Computed values

In₂Ga₃AlAs₆ (P-4m2, #115) by PBEsol → ΔE_f -0.3 eV/atom
Hf₂N₂Se (Immm, #71) by PET-OMat-S (machine-learned potential) → bulk modulus B_0 122 GPa
kotulskite (PdTe) (P63/mmc), -0.5% biaxial strain in the (0001) plane by r2SCAN → calculated bandgap energy 0.0 eV; vs experiment: unstrained PdTe (NiAs type, P63/mmc): band gap 0 eV (a metal, no gap)
YCuInGa₄ (P4/mmm, #123) by MS2 (remark: doubtful: it includes the strain energy of another functional's geometry) → ΔE_f -0.3 eV/atom
Be6ZnS2Se5 (R3m) by PBEsol → ΔE_f -0.8 eV/atom
BaMgTiSe₄ (P4/nbm, #125) by r2SCAN → wavenumber of the lowest-lying optical phonon at the Brillouin zone centre (negative if imaginary) 32.08 cm^-1, average high-frequency dielectric constant 4.702, long-wavelength index of refraction (isotropic average) 2.168, double refraction (n_e − n_o) -0.028
ordered In₀.₅Ga₀.₅N (P3m1, #156), -2% [0001] uniaxial strain by r²SCANh → volume per atom 13 Å³/atom
Zn₂P₂O₇ (C2/c, #15) by DD-RSH-CAM+SOC → calculated smallest direct gap 8.559 eV